Calculated properties

With HSE06 ΔSCF on r²SCAN+rVV10 geometries, we obtain for an O atom (in BCl3HHfO2; bonded to B and Hf; accepting an H bond from O) of the adsorbed product of the step B-O-H* + HfCl4 → B-O-HfCl3* + HCl (earlier: BCl3 binds at O-H and loses Cl as HCl, then H2O replaces the grafted group's Cl with OH, releasing HCl (twice)) on α-cristobalite SiO2(101) with 4.9 single silanols per nm² (coverage 0.61 per nm²) (remark: not checked against measurements; the product may have lower forms) an EB(O 1s) − EB(O 1s of O bonded to 2 H in gas-phase H₂O) of -2.70 eV.
Calculations on Si–Si cleavage through NH₃-assisted water attack on Si(OH)₃-SiH₃ (a molecular model of silicon) in aqueous solution (extra explicit waters: 3, etchant: 1 M, mechanism: associative) with LC-ωPBE-D3(BJ)/SMD//B3LYP-D4 (remark: this method missed its lab check) yield a ΔG of the reactant complex vs. separated reactants (25 °C) of 12.7 kJ/mol, a G_rel of the 1st TS (forming Si–O bond, 25 °C, zero at separated reactants) of 63.0 kJ/mol, a relative Gibbs energy of intermediate 1 (adduct, 25 °C, separated reactants = 0) of 48.8 kJ/mol, a relative Gibbs energy of TS2 (Si-Si cleavage, 25 °C, separated reactants = 0) of 66.1 kJ/mol, a Gibbs free energy change at 25 °C from the separated reactants to the second intermediate, with the bond broken and a new group bonded to the central atom of 36.4 kJ/mol and a Gibbs energy ΔG of transition state 3 (hydrogen transfer step) with respect to infinitely separated reactants at 25 °C of 37.8 kJ/mol.
Calculations on Ce-doped polar orthorhombic ZrO₂ (Pca2₁) with Ce on 6.25% of cation sites (polar-phase (001) in-plane lattice, ε∥ = -2%, this phase in its lowest-energy epitaxial orientation, single quasirandom Zr₃₀Ce₂O₆₄ supercell) with r²SCAN (remark: not checked against measurements) yield an energy relative to the polar o-phase (Pca2_1) film of -22.3 meV per formula unit.
With r²SCAN on r²SCAN+rVV10 geometries, we obtain for a surface Ru atom (bonded to 9 Ru, and to Mo of the adsorbate; level with the adsorbate-free surface's top heavy atom) beside the adsorbed product of the step MoO2Cl2 → MoO2Cl* + Cl* on bare Ru(0001) (coverage 0.99 per nm²) (remark: the product may have lower forms) a ground-state QTAIM charge of Ru of -0.20 e and a QTAIM charge of Ru in the presence of the core hole, including the hole's charge of -0.48 e.
Calculations on the gas-phase reaction GaH2(OEt) → GaH2(OH) + C2H4 with PBE0-D3(BJ) yield an imaginary frequency of the transition state (absolute value) of 1783 cm-1, a d(C-H) of the breaking bond in the transition state of 1.458 angstrom, a d(O-C) of the breaking bond in the transition state of 1.803 angstrom and a d(O-H) of the forming bond in the transition state of 1.204 angstrom.
Calculations on an In atom (bonded to 6 O; 3.61 Å from the defect) at an O vacancy holding two H (charge 0; as two H on metals; the missing O was bonded to 4 In; nearest metals In at 2.3 Å, In at 2.6 Å, In at 2.6 Å, In at 2.8 Å and Zn at 3.0 Å) in amorphous indium zinc oxide with an atomic In:Zn ratio of 1:2 with LAK on r²SCAN geometries (remark: such values missed their lab check, which had only other elements; a learned potential made the glass) yield a QCC C_Q for In-115 of -222 MHz.
With LAK on r²SCAN geometries, we obtain for a Ga atom (bonded to 4 O; 3.62 Å from the defect) at an O vacancy holding one H (charge -1; as H on metal; the missing O was bonded to 2 In, 1 Ga and 1 Zn; nearest metals Ga at 1.8 Å, In at 1.9 Å, Zn at 2.6 Å, In at 3.0 Å and Ga at 3.6 Å) in amorphous In-Ga-Zn oxide (In:Ga:Zn = 1:3:2) (remark: such values missed their lab check; a learned potential made the glass; it may ionize in a larger cell; metals trap two of the electrons, and in HSE06 such forms are almost never as stable as charge +1) a NQCC C_Q for Ga-71 of -17.2 MHz.
Calculations on an isolated neutral V–Xe atom pair (spin treatment: unrestricted, state: lowest found) with scalar-relativistic r²SCAN yield a net unpaired electron count at an internuclear distance of 1.3 Å of 5, a net unpaired electron count at an internuclear distance of 1.4 Å of 5, a net unpaired electron count at an internuclear distance of 1.5 Å of 5, a net unpaired electron count at an internuclear distance of 1.6 Å of 5, a net unpaired electron count at an internuclear distance of 1.8 Å of 5 and a net unpaired electron count at an internuclear distance of 2 Å of 5.
Calculations on the electron-attachment-induced fragmentation of vapor-phase AsOBr₂ into AsBr₂⁻ and neutral O with B2GP-PLYP-D3(BJ)//ωB97X-D3(BJ) (remark: not checked against measurements; a ground state's spin is unsure) yield a thermochemical onset at 0 K of 1.38 eV.
With rev-vdW-DF2, we obtain for the elementary step CH₃C(CH₂)OH* → CH₃C(CH)OH* + H* on the Ru/Si-terminated (110) surface of RuSi in the CsCl structure type a C–H distance in the transition state, breaking bond of 1.68 angstrom, a magnitude of the imaginary vibrational wavenumber at the saddle point, slab kept rigid of 662 cm-1, a q_ads(TS), net Bader charge of -0.37 e and a ZPE difference between transition state and initial state of -0.16 eV.
Calculations on a substitutional chlorine impurity (Cl_O) in amorphous In-Ga-Zn-O of composition In:Ga:Zn = 1:3:6 (charge +1, as a chloride ion, with Cl bonded to Zn at 2.59 Å, In at 2.60 Å, In at 2.62 Å) with r²SCAN (remark: a learned potential made the glass) yield a highest local vibrational mode frequency of the defect (harmonic, frozen host) of 234 cm-1 and a QTAIM charge of that Cl atom of -0.68 e.
Calculations on Va_{O}-mediated S_{O} diffusion in bixbyite In₂O₃ in Ia3̄ (path: the lowest for long-range travel, charge +2) with r²SCAN (remark: not checked against measurements) yield a migration energy of 2.47 eV.
With optB88-vdW on rev-vdW-DF2 geometries, we obtain for an ordered monolayer of the alkyne C6H10 (Si-H* + R-C≡CH → Si-CH=CHR*, R = butyl) on Si(111) surface whose outermost atoms are each bonded to one terminal H (2-molecule cell, 3.13 molecules/nm²) (remark: not checked against measurements) an average reaction energy per adsorbate (uncoated surface and gas as reference, negative = favourable) of -2.39 eV.
Calculations on gaseous IrCl2(NH2) (name: amidodichloroiridium) with ωB97M-V//ωB97X-D3(BJ) (remark: not checked against measurements) yield an ionization energy without geometry relaxation of 8.72 eV, an adiabatic ionization potential of 8.67 eV, a vertical EA of 1.64 eV, an electron affinity E(optimized neutral) − E(optimized anion) of 2.48 eV and a VDE of the anion of 2.83 eV.
Calculations on gaseous SiHClBr2 (name: dibromochlorosilane) with ωB97X-D3(BJ) yield a Si–H distance of 1.466 angstrom, a Si–Cl distance of 2.029 angstrom, a centre-to-ligand Si–Br distance of 2.188 angstrom, an angle subtended at Si by two Br atoms of 110 deg, a minimum Br-Si-Cl angle of 109 deg and a θ_max(Br–Si–Cl) of 110 deg.
Calculations on the cleavage of the Si-O bond in the hydrogen silsesquioxane model cluster SiH(OH)₂-OSiH₃ by aqueous HF₂⁻ (extra explicit waters: 3, etchant: 1 M, mechanism: associative) with ωB97M-V/C-PCM//B3LYP-D4 (remark: this method missed its lab check; the change with temperature is unreliable) yield a log₁₀(k_TST/s⁻¹) per bond (80 °C, [etchant] = 1 M) of 5.3.
Calculations on the gas-phase dissociative ionization e⁻ + MoHCl2 → MoCl2 + H⁺ + 2 e⁻ with PBE0-D3(BJ)//ωB97X-D3(BJ) (remark: not checked against measurements) yield a thermochemical onset at 0 K of 16.02 eV.
Calculations on the θ-CuAl₂ (101)[010] symmetric tilt grain boundary with Mo replacing Cu (number of solute atoms per unit GB area = 1.08 nm⁻²) with LAK + Landauer transport (remark: the same calculation in r2SCAN missed its lab check on pure metals' clean boundaries; a lower structure of the clean boundary exists; may not be converged) yield a ΔγGB (specific resistance change from the clean GB) of 0.297 fΩ m², an area-normalized resistance of 0.974 fΩ m², a mean electron reflectivity of 48.3 % and a conductance per area from the Landauer formula of 0.4955 ×10¹⁵ S/m².
With HSE06 on r²SCAN geometries, we obtain for an O atom (bonded to 1 In, 1 Ga and 1 Zn; 3.29 Å from the defect) at an O vacancy (charge +2; the missing O was bonded to 2 In and 1 Zn; nearest metals Zn at 2.0 Å, In at 2.0 Å, In at 2.6 Å, Ga at 3.1 Å and Ga at 3.2 Å) in InGaZnO₄ (amorphous, quench rate = 270 K/ps) (remark: such values missed their lab check; a learned potential made the glass) a ¹⁷O C_Q of 4.80 MHz.
Calculations on the reaction C2H5* → H* + C2H4(g) (β-hydride elimination; the group's β H atom goes to a surface As atom that is bonded to its site) at the two atoms of one dimer (As-C2H5 and bare As) on otherwise clean GaAs(001)-c(4×4)β (dimer at the centre of its block, simulation cell of 1.28 nm²) with r²SCAN+rVV10 (remark: other bonds change too) yield a ZPE(separated products) − ZPE(initial state) of -0.20 eV.
Calculations on AlH₂I adsorbed on Al-terminated γ-TiAl(110) with rev-vdW-DF2 (remark: a bond is so stretched that an adsorbate may be little more than its pieces) yield a change in zero-point vibrational energy (ZPVE) upon adsorption of 0.07 eV, a total net Bader charge summed over the adsorbate atoms of -1.37 e, a ΔΦ_ads at an area of 1.37 nm² per adsorbate of 0.31 eV and an upper end of the adsorbate's harmonic vibrational spectrum of 1350 cm-1.
Calculations on a free-standing wire, 0.46 nm across and running along [100], of molybdenum nitride Mo₂N in I4₁/amd (6 atoms/cell, cell formula Mo₄N₂) with PBEsol on rescaled r²SCAN geometries (remark: not checked against measurements; run without spin, though it may be magnetic) yield a per-atom excess energy E_exc vs. bulk (0 K) of 1.639 eV/atom and an excess energy normalized by the nominal surface area at 0 K of 2.58 J/m².
With r²SCAN ΔSCF on r²SCAN+rVV10 geometries, we obtain for a C atom (in C9H9O3Ru; bonded to 3 C and Ru; one of 2 alike) of the adsorbed product of the step Ru(dmbd)(CO)3 → C9H9O3Ru* + H* (Ru(dmbd)(CO)3 dissociates at a C-H bond of one of the diene's methyls; dmbd = 2,3-dimethylbutadiene) on pristine Pt(111) (at a coverage of 0.94/nm²) (remark: not checked against measurements; the program warned about the relaxation's electronic state; the product may have lower forms) a core-level C 1s binding-energy shift (relative to C bonded to 3 C and Ru in gaseous Ru(dmbd)(CO)3, after adding the adsorbate-free surface's work function) of -0.91 eV, an initial-state part of the C 1s shift (relative to C bonded to 3 C and Ru in gaseous Ru(dmbd)(CO)3, after adding the adsorbate-free surface's work function) of 1.55 eV and a final-state (screening) part of the C 1s shift (relative to C bonded to 3 C and Ru in gaseous Ru(dmbd)(CO)3, after adding the adsorbate-free surface's work function) of -2.46 eV.
Calculations on the electron-attachment-induced fragmentation of vapor-phase PHF₂ into PF₂⁻ and neutral H with B2GP-PLYP-D3(BJ)//ωB97X-D3(BJ) (remark: not checked against measurements) yield a thermochemical onset at 0 K of 2.41 eV.
Calculations on gaseous CoCp2 with PBE0-D3(BJ) (remark: a ground state's spin is unsure) yield a shortest Co–C bond distance between the central atom and a ligand of 2.072 angstrom, a maximum centre–ligand Co–C bond distance of 2.133 angstrom, an intrinsic atomic orbital charge on the central Co of 0.94 e and a net Bader charge on the Co center of 0.75 e.
Calculations on the reaction MoOF4 → MoOF3* + F* on amorphous WO₃ with 4.1 OH/nm² (model of the native oxide on W) (supercell area of 1.46 nm²) with ωB97M-V//r²SCAN+rVV10 (remark: not checked against measurements; one patch of a glass that a learned potential made; other bonds change too) yield an E(adsorbed products) − E(separated reactants) of -0.89 eV.
Calculations on the gas-phase dissociative electron attachment e⁻ + ZrCl2(NMe2) → ZrCl(NMe2)⁻ + Cl with ωB97M-V//ωB97X-D3(BJ) (remark: not checked against measurements) yield a thermochemical onset at 0 K of 4.57 eV.
With ωB97M-V/SMD//B3LYP-D4, we obtain for the first intermediate in the aqueous cleavage of the Si-N bond of Si(NHSiH3)(NH2)2-NH2 (a cluster model of silicon nitride) by H3PO4 (3 further explicit waters, etchant at 1 mol/L, associative path; at this point: adduct) a bond order (Wiberg) of the Si–N linkage to the departing fragment of 0.45, an IAO charge on the central Si atom of 1.72 e, a leaving-nitrogen IAO charge of -0.77 e and a Wiberg bond index (WBI) for the new Si-O bond of 0.42.
Calculations on gaseous P(OMe)3⁺ (doublet, cation of: trimethoxyphosphine) with ωB97X-D3(BJ) yield a vibrational zero-point energy of 3.540 eV.
With r²SCAN+rVV10, we obtain for a 5-layer stack of WSe2 in AbA BaB CbC BaB AbA stacking (stacking notation starts at the bottom, capitals mark anions) an interplanar spacing across the van der Waals gap between layers 1 and 2 from the bottom of 3.266 angstrom, an interplanar spacing across the van der Waals gap between layers 2 and 3 from the bottom of 3.273 angstrom, an interplanar spacing across the van der Waals gap between layers 3 and 4 from the bottom of 3.273 angstrom and an interplanar spacing across the van der Waals gap between layers 4 and 5 from the bottom of 3.266 angstrom.
With r²SCAN + Boltzmann transport with a constant relaxation time, we obtain for Cs2Cu5Se4 in Cmcm (r2SCAN structure, axes a < c < b) (remark: this method missed its lab check on Hall coefficients for a constant mean free path; a component's sign depends on the scattering that is assumed; so anisotropic that a polycrystal's value can lie far from the mean; numerically unsure, as it hardly conducts in one direction) an ordinary low-field Hall coefficient RH for B ∥ a at 295 K (negative for electrons) of 44.0 ×10⁻¹⁰ m³/C, an ordinary low-field Hall coefficient RH for B ∥ b at 295 K (negative for electrons) of 10.1 ×10⁻¹⁰ m³/C, a low-field ordinary RH (295 K, H ∥ c) of -8.73 ×10⁻¹⁰ m³/C and an ordinary Hall coefficient R0 in the weak-field limit at 295 K, averaged over directions (negative for electron-like carriers) of 15.1 ×10⁻¹⁰ m³/C.
Calculations on adsorbed AlI₂ on Al/Ir-terminated IrAl(110) with optB88-vdW//rev-vdW-DF2 (remark: the same calculation in rev-vdW-DF2 missed its lab check; some starts fell apart, so it may be short-lived) yield an energy of formation from Al(s), HI(g) and H₂(g) of -4.34 eV.